Calculations on Mn$_{2}$FeBe$_{3}$ [R$\bar{3}$m] with r2SCAN yield a net magnetic moment of 0.00 μB per atom. Calculations on Ni$_{4}$BeH$_{3}$ [I4mm] with r2SCAN yield a net magnetic moment of 0.00 μB per atom. With PBE, we obtain for Mg$_{2}$Hf$_{8}$Re$_{3}$Rh$_{7}$ [R3m] a net magnetic moment of 0.00 μB per atom. With r²SCAN+rVV10, we obtain for RbRuOF$_{4}$ [P2$_{1}$/m] a net magnetic moment of 0.00 μB per atom. Calculations on Fe3Cr4Nb3O20 [Cmmm] with r²SCAN+U yield a net magnetic moment of 0.23 μB per atom. With r²SCAN+rVV10, we obtain for Mg$_{2}$ThTe$_{4}$ [I422] a net magnetic moment of 0.00 μB per atom. With r2SCAN, we obtain for Na2Fe3O4N [P21] a net magnetic moment of 0.00 μB per atom. Calculations on Be$_{4}$Ni$_{2}$N$_{3}$ [P$\bar{3}$m1] with PBE yield a net magnetic moment of 0.22 μB per atom. Calculations on Ce$_{4}$NiSb$_{4}$ [Immm] with r2SCAN yield a net magnetic moment of 0.43 μB per atom. With r2SCAN, we obtain for Sc$_{2}$Co$_{17}$ [R$\bar{3}$m] a net magnetic moment of 1.50 μB per atom. With r²SCAN+rVV10, we obtain for Na$_{2}$Ti$_{5}$O$_{8}$N$_{2}$ [Cm] a net magnetic moment of 0.00 μB per atom. Calculations on CrMnCoSi [F$\bar{4}$3m] with r2SCAN yield a net magnetic moment of 0.50 μB per atom. With r2SCAN, we obtain for CsCuF$_{6}$ [R$\bar{3}$] a net magnetic moment of 0.00 μB per atom. With r²SCAN+U, we obtain for Rb$_{2}$FeO(PO$_{4}$) [Cc] a net magnetic moment of 0.00 μB per atom. With r2SCAN, we obtain for calcium metaborate (CaB$_{2}$O$_{4}$) [I$\bar{4}$] a net magnetic moment of 0.00 μB per atom. Calculations on FeOCl·H$_{2}$O [Aem2] with r²SCAN+rVV10 yield a net magnetic moment of 0.00 μB per atom.